Simulation summary

formula; functional; remark; result
cubic zinc selenide (110)/tetragonal copper gallium diselenide (101) interface, coincidence cell 2; r²SCAN+rVV10; -; "interfacial work of separation 0.331 J/m2; shortest distance across the interface 2.32 angstrom; interface dipole potential step ΔV 0.0383 eV"
fcc platinum(111)/tetragonal Nb3Si(100) interface; r²SCAN+rVV10; -; "interfacial work of separation 5.64 J/m2; shortest distance across the interface 2.30 angstrom; Φ(Pt) − Φ(Nb3Si) 1.44 eV"
hafnium oxide (101) (tetragonal zirconia structure) covered by vanadium(110); r²SCAN+rVV10; this method failed a lab check: a work of adhesion's change between two substrates; "interfacial work of separation 2.55 J/m2; work of adhesion (limited to the metal's work of cohesion) 2.55 J/m2; wetting angle 97.3 degrees"
titanium dioxide (112) [I41/amd]/cubic thallium bromide (110) interface, coincidence cell 2; r²SCAN+rVV10; -; "interfacial work of separation 0.304 J/m2; shortest distance across the interface 2.60 angstrom; interface dipole potential step ΔV 0.709 eV"
cubic cadmium telluride (110)/cubic MgSe2(110) interface, coincidence cell 2; r²SCAN+rVV10; -; "interfacial work of separation 0.760 J/m2; shortest distance across the interface 2.77 angstrom; interface dipole potential step ΔV 0.164 eV"
hexagonal NdGa2(0001)/cubic aluminum antimonide (111)B interface, coincidence cell 3; r²SCAN+rVV10; this method failed a lab check: work of separation; interfacial work of separation 2.33 J/m2
hexagonal titanium(0001)/enargite Cu3AsS4(110) interface; r²SCAN+rVV10; this method failed a lab check: work of separation; interfacial work of separation 4.01 J/m2
orthorhombic yttrium fluoride (010)/cubic barium fluoride (110) interface; r²SCAN+rVV10; -; "interfacial work of separation 0.510 J/m2; shortest distance across the interface 2.25 angstrom; interface dipole potential step ΔV 2.73 eV"
Ce(001) on CaF2(110) (fluorite structure); r²SCAN+rVV10; this method failed a lab check: a work of adhesion's change between two substrates; "interfacial work of separation 0.790 J/m2; work of adhesion (limited to the metal's work of cohesion) 0.790 J/m2; wetting angle 117 degrees"
P42/mnm RuO2(100) on Fd-3m Bi2Sn2O7(110); r²SCAN+rVV10; this method failed a lab check: work of separation; interfacial work of separation 0.876 J/m2
hexagonal boron nitride (0001)/tetragonal tellurium dioxide (101) interface; r²SCAN+rVV10; -; "interfacial work of separation 0.310 J/m2; shortest distance across the interface 3.09 angstrom; interface dipole potential step ΔV -0.207 eV"
Fm-3m NaCl(100) on Fd-3m MgIn2S4(100); r²SCAN+rVV10; -; "interfacial work of separation 0.218 J/m2; shortest distance across the interface 2.79 angstrom; interface dipole potential step ΔV -0.673 eV"
rock-salt lithium fluoride (100)/trigonal lanthanum oxide (0001) interface; r²SCAN+rVV10; -; "interfacial work of separation 0.473 J/m2; shortest distance across the interface 2.01 angstrom; interface dipole potential step ΔV -0.171 eV"
fcc platinum(111)/β-WP2(111) interface; r²SCAN+rVV10; -; "interfacial work of separation 3.63 J/m2; shortest distance across the interface 2.20 angstrom; Φ(Pt) − Φ(WP2) 1.20 eV"
hexagonal magnesium(10-10)/trigonal Ti3O(10-10) interface; r²SCAN+rVV10; -; "interfacial work of separation 2.25 J/m2; shortest distance across the interface 2.04 angstrom; Φ(Mg) − Φ(Ti3O) 0.425 eV"
hexagonal LaCu2(10-10)/hexagonal Hf5Si3(10-11) interface; r²SCAN+rVV10; -; "interfacial work of separation 3.81 J/m2; shortest distance across the interface 2.28 angstrom; Φ(LaCu2) − Φ(Hf5Si3) 0.238 eV"
bcc vanadium(110)/orthorhombic Ir2Si(010) interface; r²SCAN+rVV10; -; "interfacial work of separation 6.25 J/m2; shortest distance across the interface 2.42 angstrom; Φ(V) − Φ(Ir2Si) -0.456 eV"
Im-3m Cs(110) on R-3m Bi(0001); r²SCAN+rVV10; -; "interfacial work of separation 0.586 J/m2; shortest distance across the interface 3.70 angstrom; Φ(Cs) − Φ(Bi) -1.98 eV"
cubic lithium antimonide (110)/cubic boron nitride (110) interface; r²SCAN+rVV10; -; "interfacial work of separation 0.752 J/m2; shortest distance across the interface 2.03 angstrom; interface dipole potential step ΔV -0.779 eV"
cubic TiRu(111)/trigonal Ho2O2Se(0001) interface; r²SCAN+rVV10; this method failed a lab check: work of separation; interfacial work of separation 1.74 J/m2
rhombohedral yttrium iodide (0001)/orthorhombic silicon disulfide (010) interface; r²SCAN+rVV10; -; "interfacial work of separation 0.160 J/m2; shortest distance across the interface 3.83 angstrom; interface dipole potential step ΔV -0.0352 eV"
cubic potassium chloride (100)/tetragonal CdZnTe2(100) [zincblende (110)] interface, coincidence cell 2; r²SCAN+rVV10; -; "interfacial work of separation 0.230 J/m2; shortest distance across the interface 2.77 angstrom; interface dipole potential step ΔV -1.28 eV"
cubic barium oxide (100)/tetragonal strontium disulfide (001) interface; r²SCAN+rVV10; -; "interfacial work of separation 0.317 J/m2; shortest distance across the interface 3.38 angstrom; interface dipole potential step ΔV -1.21 eV"
orthorhombic yttrium fluoride (010)/silicon carbide (110) [F-43m] interface; r²SCAN+rVV10; -; "interfacial work of separation 1.54 J/m2; shortest distance across the interface 1.76 angstrom; interface dipole potential step ΔV -1.44 eV"
monoclinic hafnium oxide (11-1)/pyrite-type ruthenium ditelluride (100) interface; r²SCAN+rVV10; -; "interfacial work of separation 0.394 J/m2; shortest distance across the interface 2.53 angstrom; interface dipole potential step ΔV 0.109 eV"
hexagonal neodymium oxide (0001)/cubic sodium chloride (100) interface; r²SCAN+rVV10; -; "interfacial work of separation 0.354 J/m2; shortest distance across the interface 2.53 angstrom; interface dipole potential step ΔV 0.255 eV"
orthorhombic AlGaN2(100) [wurtzite (11-20)]/orthorhombic AlInN2(010) [wurtzite (10-10)] interface; r²SCAN+rVV10; -; "interfacial work of separation 1.90 J/m2; shortest distance across the interface 1.60 angstrom; interface dipole potential step ΔV -0.0427 eV"
cubic gallium nitride (111)A/hexagonal zinc oxide (0001)B interface; r²SCAN+rVV10; -; "interfacial work of separation 4.55 J/m2; shortest distance across the interface 1.90 angstrom"
fcc gold(110)/tetragonal titanium aluminide (110) interface, coincidence cell 3; r²SCAN+rVV10; -; "interfacial work of separation 3.39 J/m2; shortest distance across the interface 2.40 angstrom; Φ(Au) − Φ(TiAl) 0.845 eV"
orthorhombic InGaN2(100) [wurtzite (11-20)]/monoclinic InGa3N4(010) [wurtzite (11-20)] interface; r²SCAN+rVV10; -; "interfacial work of separation 3.96 J/m2; shortest distance across the interface 1.93 angstrom; interface dipole potential step ΔV 0.635 eV"
cubic cadmium sulfide (110)/tetragonal BST50(100) [perovskite (110)] interface; r²SCAN+rVV10; -; "interfacial work of separation 1.11 J/m2; shortest distance across the interface 2.38 angstrom; interface dipole potential step ΔV 0.609 eV"
hexagonal cadmium selenide (10-10)/rhombohedral antimony triiodide (01-12) interface, coincidence cell 2; r²SCAN+rVV10; -; "interfacial work of separation 0.235 J/m2; shortest distance across the interface 2.83 angstrom; interface dipole potential step ΔV 0.137 eV"